Simulation summary

Formula  Space group  Method  Bulk modulus [GPa]
Cl<sub>3</sub>O<sub>3</sub>PSn  P-1, #2  DFT (r2SCAN)  17
BaMgMnN<sub>2</sub>  P4/nmm, #129  DFT (r2SCAN)  85
B<sub>23</sub>Rh<sub>24</sub>Si  P-3m1, #164  DFT (r2SCAN)  289
Cd<sub>2</sub>NiO<sub>3</sub>  P-3m1, #164  r2SCAN+U  166